Simulation summary

* otherwise hydrogen-terminated Si(110) surface, reaction Si3H8(g) → SiH(SiH3)2* + H* (dissociative adsorption) at two bonded surface atoms (bare Si and bare Si), 1.25 nm² surface cell: HSE06-D3(BJ)//r2SCAN+rVV10 with a ωB97M-V cluster correction (remark: not checked against measurements) E_ads before reaction (negative = bound) -0.73 eV, reaction energy relative to the separated reactants -2.65 eV
* amorphous SiO2 with 4.1 OH per nm², reaction O-H* + SiMe3(NHSiMe3) → O-SiMe3* + SiMe3(NH2) (first ligand exchange), 1.45 nm² cell: ωB97M-V//r2SCAN+rVV10 with a CCSD(T) cluster correction (remark: not checked against measurements; one patch of a glass that a learned potential made) E_ads before reaction (negative = bound) -1.05 eV, energy of reaction between isolated reactants and isolated products -0.80 eV, reaction energy from separated reactants to adsorbed products, before desorption -1.49 eV, E_des of the gaseous product 0.69 eV